DFT results

Formula  Symmetry  Theory  Result
PtNdSi  No. 109  r²SCAN  resistivity times mean free path along worst axis 20.3 ×10⁻¹⁶ Ω m²
Nb10C7  C2/m  r²SCAN  resistivity times mean free path along worst axis 30.9 ×10⁻¹⁶ Ω m²
Zn4Pd8Sr  No. 139  r²SCAN  resistivity times mean free path along worst axis 17.2 ×10⁻¹⁶ Ω m²
ordered Hf0.5Zr0.5AuGa  No. 187  r²SCAN  resistivity times mean free path along worst axis 38.7 ×10⁻¹⁶ Ω m²
PbZnBa  No. 194  r²SCAN  resistivity times mean free path along worst axis 300 ×10⁻¹⁶ Ω m²
Hf3Sc13  No. 38  r²SCAN  resistivity times mean free path along worst axis 43.4 ×10⁻¹⁶ Ω m²; spin polarisation of current 60 %
HfZr2NiRh2In3  Amm2  r²SCAN  resistivity times mean free path along worst axis 83.8 ×10⁻¹⁶ Ω m²
Cu4MgCa2  No. 140  r²SCAN  resistivity times mean free path along worst axis 24.5 ×10⁻¹⁶ Ω m²